{"compound": "Ge3 Sn1", "space_group": "P3m1", "system": "[0001] axis strained uniaxially by -1.2%", "method": "PET-OMAD-S (machine-learned potential)", "energy relative to the unstrained cell [meV/atom]": 1.063, "uniaxial stress, positive in tension [GPa]": -1.123}
{"compound": "In2 N5 Sc2 Y1", "space_group": "R-3m", "system": "-1% equibiaxial strain in (11-20)", "method": "MACE-MPA-0 (machine-learned potential)", "energy relative to the unstrained cell [meV/atom]": 2.558, "mean in-plane stress, positive in tension [GPa]": -3.286}
{"compound": "Al1 B7 N8", "space_group": "Cm", "system": "+2% equibiaxial strain in (001)", "method": "GFN1-xTB (tight binding)", "energy relative to the unstrained cell [meV/atom]": 12.18, "mean in-plane stress, positive in tension [GPa]": 14.50}
{"compound": "antifluorite Mg2C", "system": "[001] axis strained uniaxially by -2.4%", "method": "PET-MAD-S 1.6+D3(BJ) (machine-learned potential)", "energy relative to the unstrained cell [meV/atom]": 7.059, "uniaxial stress, positive in tension [GPa]": -7.287}
{"compound": "S2 W1", "system": "free-standing 2D crystal, uniaxial strain of +1.5% parallel to the shortest primitive vector", "method": "rSCAN", "energy relative to the unstrained cell [meV/atom]": 2.800, "uniaxial stress, positive in tension [N/m]": 2.093}
{"compound": "Ga3 N4 Sc1", "space_group": "Pm-3m", "system": "+1.5% biaxial strain in (110), no Poisson relaxation", "method": "SevenNet-l3i5 (machine-learned potential)", "energy relative to the unstrained cell [meV/atom]": 6.931, "mean in-plane stress, positive in tension [GPa]": 6.937}
{"compound": "F5 Li3 Na2", "space_group": "I4/mmm", "system": "-3% equibiaxial strain in (001)", "method": "DFT-PBEsol", "energy relative to the unstrained cell [meV/atom]": 7.693, "mean in-plane stress, positive in tension [GPa]": -4.355}
{"compound": "Mo4Se5Te3", "space_group": "P3m1", "system": "+3.6% biaxial strain in the (0001) plane", "method": "PET-OMat-S+D3(BJ) (machine-learned potential)", "energy relative to the unstrained cell [meV/atom]": 31.73, "mean in-plane stress, positive in tension [GPa]": 6.281}
{"compound": "B2 Hf1 Ti1", "space_group": "P21/m", "system": "+0.5% equibiaxial strain in (001)", "method": "PET-OMat-S (machine-learned potential)", "energy relative to the unstrained cell [meV/atom]": 0.782, "mean in-plane stress, positive in tension [GPa]": 2.079}
{"compound": "Mo1 O6 W1", "space_group": "P4/n", "system": "-1.2% equibiaxial strain in (001)", "method": "DFT-PBEsol", "energy relative to the unstrained cell [meV/atom]": 2.053, "mean in-plane stress, positive in tension [GPa]": -1.929}
{"compound": "Mg1 Pb2 S2 Se1", "space_group": "Immm", "system": "-3.6% biaxial strain in (001), no Poisson relaxation", "method": "DFT (LDA)", "energy relative to the unstrained cell [meV/atom]": 31.22, "mean in-plane stress, positive in tension [GPa]": -6.493}
{"compound": "CaZn3O4", "space_group": "Amm2", "system": "+2% biaxial strain in the (010) plane", "method": "MACE-MPA-0+D3(BJ) (machine-learned potential)", "energy relative to the unstrained cell [meV/atom]": 5.907, "mean in-plane stress, positive in tension [GPa]": 3.398}